Simulation summary

gaseous CoCp(CO), name: carbonyl(cyclopentadienyl)cobalt
functional: G0W0@ωB97X-D3(BJ)//ωB97X-D3(BJ)
remark: not checked against measurements
IE of occupied level 13, numbered from the top with degenerate levels merged: 13.1 eV
IE of occupied level 14, numbered from the top with degenerate levels merged: 13.4 eV
IE of occupied level 15, numbered from the top with degenerate levels merged: 13.6 eV
IE of occupied level 16, numbered from the top with degenerate levels merged: 13.8 eV
IE of occupied level 17, numbered from the top with degenerate levels merged: 15.6 eV
IE of occupied level 18, numbered from the top with degenerate levels merged: 15.7 eV

gaseous MnCp(CO)2(CNMe), name: dicarbonyl(cyclopentadienyl)(methyl isocyanide)manganese
functional: G0W0@ωB97X-D3(BJ)//ωB97X-D3(BJ)
remark: not checked against measurements
IE of occupied level 13, numbered from the top with degenerate levels merged: 15.3 eV
IE of occupied level 14, numbered from the top with degenerate levels merged: 16.4 eV
IE of occupied level 15, numbered from the top with degenerate levels merged: 17.6 eV
IE of occupied level 16, numbered from the top with degenerate levels merged: 17.6 eV
IE of occupied level 17, numbered from the top with degenerate levels merged: 18.0 eV
IE of occupied level 18, numbered from the top with degenerate levels merged: 18.3 eV

gaseous FeCp2, name: bis(cyclopentadienyl)iron
functional: G0W0@ωB97X-D3(BJ)//ωB97X-D3(BJ)
remark: not checked against measurements
IE of occupied level 13, numbered from the top with degenerate levels merged: 22.4 eV
IE of occupied level 14, numbered from the top with degenerate levels merged: 26.9 eV

gaseous Mn(OAc), name: (acetato)manganese
functional: G0W0@ωB97X-D3(BJ)//ωB97X-D3(BJ)
remark: not checked against measurements
IE of occupied level 13, numbered from the top with degenerate levels merged: 16.1 eV
IE of occupied level 14, numbered from the top with degenerate levels merged: 16.2 eV
IE of occupied level 15, numbered from the top with degenerate levels merged: 16.5 eV
IE of occupied level 16, numbered from the top with degenerate levels merged: 18.4 eV
IE of occupied level 17, numbered from the top with degenerate levels merged: 24.2 eV
IE of occupied level 18, numbered from the top with degenerate levels merged: 30.1 eV